Simulation summary

C8H24Cl2N4 (P21/c, #14) | r2SCAN+rVV10 | computed band gap: 5.68 eV
EuPdPt (Imma) | r2SCAN | nearest neighbours (Pt–Pt): 2.73 Å | nearest neighbours (Pd–Pt): 2.74 Å | nearest neighbours (Eu–Pt): 3.20 Å
Bi3La4Ba2N2 (I4/mmm, #139) | r2SCAN+rVV10 | interband ε2 (0.5 eV): 4.4 | interband ε2 (0.75 eV): 1.3 | interband ε2 (1 eV): 1.8 | interband ε2 (1.25 eV): 6.1 | interband ε2 (1.5 eV): 6.2 | interband ε2 (2 eV): 5.4
NiRbCs2Br6 (P-3m1, #164) | HSE06 | computed gap of one spin: 3.38 eV
CdCaRb2P2 (Ibam, #72) | r2SCAN+rVV10 | volume: 29.5 Å³/atom
Pd3Mg (Pmmn, #59) | r2SCAN | resistivity times mean free path along worst axis: 28.9 ×10⁻¹⁶ Ω m²
(H3O)FeMo2O8·2H2O (P1, #1) | r2SCAN+U+rVV10 | electrons per atom (filled shells, Fe 3d): 5.6 | band centre from the valence band top (filled shells, Fe 3d): -5.60 eV | electrons per atom (filled shells, Mo 4d): 3.4 | band centre from the valence band top (filled shells, Mo 4d): -3.55 eV | electrons per atom (filled shells, O 2p): 4.9 | band centre from the valence band top (filled shells, O 2p): -2.57 eV
ordered Ba0.375Sr0.5Ca0.125 (Immm, #71) | r2SCAN | hydrostatic bulk modulus: 11.2 GPa